Calculated properties

Formula, Symmetry, Method, Remark, Result, expt.
MgHgTe2, I-42d, hybrid DFT (HSE06), -, calculated band gap 1.63 eV, -
"film of NaCl (100) (Fm-3m) on CaF2 (110) (Fm-3m), fit 2", -, r2SCAN+rVV10, -, work of separation 0.334 J/m²; shortest distance across 2.33 Å; interface dipole 0.556 eV, -
"Fm-3m Cu(111) on P-3m1 MgCl2(0001), fit 2", -, r2SCAN+rVV10, this method failed a lab check: work of separation, work of separation 0.268 J/m², -
film of ZnS (110) (F-43m) on CdTe (110) (F-43m), -, r2SCAN+rVV10, -, work of separation 0.248 J/m²; shortest distance across 2.66 Å; interface dipole 0.335 eV, -
ScTi3V4W4B8C4, Amm2, DFT (r2SCAN), -, bulk modulus 287 GPa, -
film of Pd (100) (Fm-3m) on ScAs (100) (Fm-3m), -, r2SCAN+rVV10, -, work of separation 3.32 J/m²; shortest distance across 2.65 Å; contact potential 0.855 eV, -
film of Nb2GaC (0001) (P63/mmc) on SrAg5 (0001) (P6/mmm), -, r2SCAN+rVV10, -, work of separation 2.90 J/m²; shortest distance across 2.79 Å; contact potential 0.574 eV, -
film of TbHg (110) (Pm-3m) on AlN (11-20) (P63mc), -, r2SCAN+rVV10, this method failed a lab check: work of separation, work of separation 1.83 J/m², -
film of TlBiS2 (0001) (R-3m) on TlErS2 (0001) (R-3m), -, r2SCAN+rVV10, -, work of separation 0.667 J/m²; shortest distance across 3.16 Å; interface dipole 0.207 eV, -
film of SnO2 (100) (P42/mnm) on MgSb2O6 (100) (P42/mnm), -, r2SCAN+rVV10, -, work of separation 3.22 J/m²; shortest distance across 2.00 Å; interface dipole -0.00360 eV, -
monolayer SnO on Tl(0001), -, r2SCAN+rVV10 with HSE06 band edges, "this method failed a lab check: a barrier's change between two contacts, against spectra", electron barrier 1.41 eV; hole barrier 2.57 eV, -
"film of LiCl (100) (Fm-3m) on Ca3BiN (110) (Pm-3m), fit 2", -, r2SCAN+rVV10, -, work of separation 0.483 J/m²; shortest distance across 1.98 Å; interface dipole 0.629 eV, -
In4GaN5, P21, DFT (r2SCAN), -, formation energy -0.19 eV per atom, -
film of AlAs (110) (F-43m) on CdSnP2 (110) (I-42d), -, r2SCAN+rVV10, -, work of separation 1.81 J/m²; shortest distance across 2.34 Å; interface dipole 0.0145 eV, -
"film of Ca (111) (Fm-3m) on Nb5Se4 (110) (I4/m), fit 2", -, r2SCAN+rVV10, -, work of separation 1.42 J/m²; shortest distance across 2.76 Å; contact potential -0.725 eV, -
NaTaO3 (001) (orthorhombic perovskite structure) covered by Ir (001), -, r2SCAN+rVV10 with HSE06 band edges, -, electron barrier 0.949 eV, -
"film of V (110) (Im-3m) on AlN (0001)A (P63mc), fit 3", -, r2SCAN+rVV10, -, shortest distance across 1.86 Å; interface dipole -0.502 eV, -
Y3MgWRh4, I4mm, DFT (r2SCAN), -, formation energy -0.47 eV per atom, -
Nd2O3 (01-11) (P-3m1) grown on ScTaO4 (010) (P2/c), -, r2SCAN+rVV10 with HSE06 band edges, 4f levels left out, valence offset (film less substrate) 1.28 eV; conduction offset (film less substrate) 0.758 eV, -
junction between GaP and AlP on a (110) AlP substrate, -, HSE06 with spin–orbit coupling, -, electron barrier from the first layer into the second -0.573 eV; hole barrier from the first layer into the second 0.622 eV; calculated first layer's gap 2.20 eV; calculated second layer's gap 2.25 eV, the interface of AlP with GaP (zincblende): valence band offset = 0.55 eV (GaP's edge is the higher)
film of SiO2 (001) (P41212) on NdBO3 (101) (Pnma), -, r2SCAN+rVV10, -, work of separation 2.07 J/m²; shortest distance across 1.69 Å; interface dipole 4.60 eV, -
KMgF3 (110) (Pm-3m) grown on CoF2 (100) (P42/mnm), -, r2SCAN+rVV10 with HSE06 band edges, -, valence offset (film less substrate) -2.95 eV; conduction offset (film less substrate) 1.88 eV, -
"Au (111) (Fm-3m)/BiO2 (111) (C2/c) Schottky contact, fit 2", -, r2SCAN+rVV10 with HSE06 band edges, this method failed a lab check: a barrier's change between two metals on one substrate, electron barrier 0.232 eV; hole barrier 2.08 eV, -
Pd2Si contact to GaP (001), -, r2SCAN with HSE06 band edges, this method failed a lab check: a barrier's change between two contacts on one III–V crystal; this method failed a lab check: a barrier's change between two nitrides or other such compounds on Si or Ge, electron barrier 1.32 eV; hole barrier 0.911 eV, -